* Fm-3m Cu(111) on R-3 NiTiO3(0001): r²SCAN+rVV10 (remark: this method failed a lab check: work of separation) W_sep 1.25 J/m^2
* Fm3̄m Cu(111) grown on Pm3̄m ScPd₃(111), fit 3: r²SCAN+rVV10 W_sep 3.40 J/m^2, shortest nearest-neighbor distance across the interface 2.44 angstrom, contact potential difference Φ(film) − Φ(substrate) 0.596 eV
* C2/c ZnSiO₃(100) grown on P3̄m1 MgO₂H₂(0001): r²SCAN+rVV10 W_sep 0.989 J/m^2, shortest nearest-neighbor distance across the interface 1.83 angstrom, interface dipole (ID) 3.57 eV
* I4/mmm WSi₂(001) grown on F4̄3m AlP(110): r²SCAN+rVV10 (remark: this method failed a lab check: work of separation) W_sep 1.80 J/m^2
* P6₃mc MoN(101̄0) grown on Fm3̄m ThN(100): r²SCAN+rVV10 W_sep 2.80 J/m^2, shortest nearest-neighbor distance across the interface 2.39 angstrom, contact potential difference Φ(film) − Φ(substrate) 2.02 eV
* two-layer CaThBr₆: r²SCAN+rVV10 work of separation W_sep 0.347 J/m^2, shear stiffness 43.4 GPa/nm, vertical gap between the layers' outermost atomic centres 1.66 angstrom
* F4̄3m SiC(110) grown on P4₂/nmc ZrO₂(100): r²SCAN+rVV10 W_sep 2.27 J/m^2, shortest nearest-neighbor distance across the interface 1.64 angstrom, interface dipole (ID) 1.86 eV
* P6₃mc BeO(101̄0) grown on F4̄3m NbFeSb(100): r²SCAN+rVV10 W_sep 1.31 J/m^2, shortest nearest-neighbor distance across the interface 1.91 angstrom, interface dipole (ID) -0.391 eV
* Pbcn Mo₂C(010) grown on Fm3̄m Au(111): r²SCAN+rVV10 W_sep 3.19 J/m^2, shortest nearest-neighbor distance across the interface 2.24 angstrom, contact potential difference Φ(film) − Φ(substrate) -0.912 eV
* Fm3̄m ErAs(100) grown on I4/mmm Ca₄Bi₂O(001): r²SCAN+rVV10 (remark: this method failed a lab check: work of separation) W_sep 0.616 J/m^2
* P3̄m1 MgBe₂N₂(0001) grown on R3̄m Bi₂Te₃(0001): r²SCAN+rVV10 W_sep 0.329 J/m^2, shortest nearest-neighbor distance across the interface 3.00 angstrom, interface dipole (ID) -0.0689 eV
* Cmcm CrB(010) grown on I4/mmm TiAl₃(001): r²SCAN+rVV10 W_sep 5.01 J/m^2, shortest nearest-neighbor distance across the interface 2.39 angstrom, contact potential difference Φ(film) − Φ(substrate) 0.0111 eV
* R-3m Bi2Te3(0001) on C2/c YNbO4(010): r²SCAN+rVV10 W_sep 0.309 J/m^2, shortest nearest-neighbor distance across the interface 3.23 angstrom, interface dipole (ID) -0.216 eV
* film of Co(0001) on Ti-terminated 211 MAX-structured Ti₂SC(0001): r²SCAN+rVV10 W_sep 4.61 J/m^2, work of adhesion (limited to the metal's work of cohesion) 4.61 J/m^2, contact angle 36.1 deg, interfacial separation 2.23 angstrom
* Pnma TiSi(110) grown on R3m GeTe(112̄0): r²SCAN+rVV10 (remark: this method failed a lab check: work of separation) W_sep 1.37 J/m^2
* Pm3̄m YB₆(110) grown on I4/mcm Zr₂Si(101): r²SCAN+rVV10 W_sep 3.81 J/m^2, shortest nearest-neighbor distance across the interface 1.94 angstrom, contact potential difference Φ(film) − Φ(substrate) 2.12 eV